With HSE06-D3(BJ)//r2SCAN+rVV10, we obtain for the reaction SnH4(g) + H* → SnH3* + H2(g) (exchange with a surface group; the molecule's Sn atom gives one of its own H atoms to the leaving group, and takes the surface's) at a surface Si atom on H-terminated Si(111) (1.15 nm² cell) (remark: its k-points omit Γ, so the gap may be too wide) a calculated thin-slab Eg including surface states prior to reaction of 1.68 eV, a position of the slab's highest filled level on the vacuum scale prior to the reaction step of -5.24 eV, a lowest unoccupied orbital energy of the unreacted slab on the vacuum scale of -3.56 eV, a calculated energy gap of the reacted thin slab including surface states once any gaseous product has left of 1.68 eV, an E_HOMO − E_vac of the slab after the reaction step with any gaseous product removed of -5.28 eV and a vacuum-referenced LUMO level of the slab after the step and desorption of any gaseous product of -3.60 eV. Calculations on the reaction N-SiH2Cl* + N → N-SiHCl* + NH (hydrogen abstraction by a radical; following N-H* + SiH2Cl2 → N-SiH2Cl* + HCl; the grafted Si is bonded to one NH of the surface) on β-Si3N4(0001) slab with 6.0 NH2 and 6.0 NH surface sites per nm² (1.50 nm² cell) with HSE06-D3(BJ)//r2SCAN+rVV10 yield a calculated thin-slab Eg including surface states prior to reaction of 4.44 eV, a position of the slab's highest filled level on the vacuum scale prior to the reaction step of -5.32 eV, a lowest unoccupied orbital energy of the unreacted slab on the vacuum scale of -0.88 eV, a calculated band gap Eg of the thin slab with surface states at the transition-state geometry of 2.59 eV, a calculated energy gap of the reacted thin slab including surface states once any gaseous product has left of 2.80 eV and an E_HOMO − E_vac of the slab after the reaction step with any gaseous product removed of -5.30 eV. Calculations on the etch step (*Ge)2(*GeH)Ge(OH) + HCl(g) → (*Ge)2GeCl(OH) + *GeH2 (HCl breaking the Ge-Ge dimer bond) on Ge(100)-(2×1) saturated with coadsorbed OH and H (one of each per dimer, OH in a same-side arrangement along the row) (at the Ge that starts bonded to O at 1.80, Ge at 2.44, Ge at 2.45 and Ge at 2.51 Å, whose 2.51 Å bond breaks, 1.28 nm² cell) with HSE06-D3(BJ)//r2SCAN+rVV10 (remark: its k-points omit Γ, so the gap may be too wide) yield a calculated Eg of the thin slab before reaction, surface states included of 1.77 eV, a vacuum-referenced highest occupied eigenvalue of the slab prior to the step of -5.32 eV, a slab conduction band minimum (CBM) including surface states, relative to vacuum, before reaction of -3.55 eV, a calculated energy gap Eg of the thin slab with its surface states at the transition state of 1.72 eV and a calculated Eg of the thin slab with adsorbed products, surface states included of 1.85 eV. With HSE06-D3(BJ)//r2SCAN+rVV10, we obtain for the etch step *Ga + *NH + HF(g) + NH3(g) → *Ga-F + *NH-H + NH3(g) (HF splitting its H-F bond over Ga and NH, with NH3 as the proton's relay) on OH- and H-covered (10-10) face of GaN (one OH on each topmost gallium, one H on each topmost nitrogen) (0.99 nm² cell) a calculated Eg of the thin slab before reaction, surface states included of 3.84 eV, a vacuum-referenced highest occupied eigenvalue of the slab prior to the step of -7.14 eV and a slab conduction band minimum (CBM) including surface states, relative to vacuum, before reaction of -3.30 eV.